According to AM05, a (110)-oriented surface of Sc3CP (Cmcm) (13.3 Å thick film) has an electronic DOS in a window of about ±0.2 eV centered on the Fermi energy of 0.911 states/eV per atom. At the HSE06 hybrid DFT level, MgEr2 (I4/mmm) shows a calculated band-gap energy of 0.00 eV. According to PBEsol+DMFT, Co-site Sr (Sr_Co) (site 3 of 3) in Co3TeO6 (R3) (1 out of 12) (remark: not the ground state) has a largest persistent d-electron local moment in the paramagnet of 2.870 μB and a largest unscreened (instantaneous) d-shell local moment of 2.898 μB. At the HSE06 hybrid DFT level, scheelite-type BaMoO4 shows a calculated widest gap in the density of states around EF of 5.732 eV and a calculated highest occupied to lowest unoccupied eigenvalue gap of 5.732 eV. In experiments on BaMoO4 (I41/a), the optical gap is 4.5 eV (scheelite, powder, ball-milled 5 h at 500 rpm, crystallite size 24 nm, UV-Vis absorption). At the DFT (PBEsol) level, Pd3Au3Ag (P63/m) shows a softest optical mode frequency at q = 0 (negative if unstable) of 61.50 cm-1. At the PBEsol+DMFT level, Co-site Ni (Ni_Co) in Pt2Co2SiGe (P4mm) (25% Ni substitution) shows a largest persistent d-electron local moment in the paramagnet of 0.264 μB and a largest unscreened (instantaneous) d-shell local moment of 1.371 μB. According to DFT (PBEsol), the (311) surface of L12 TaIr3 (Pm-3m) (4.7 Å film) has a specific surface energy of 3.48 J/m^2. According to SOGGA, the (101) surface of Cu2ZnCl4 (I-42m) (4.7 Å film) (remark: doubtful: it includes the strain energy of another functional's geometry) has a specific surface energy of 0.10 J/m^2.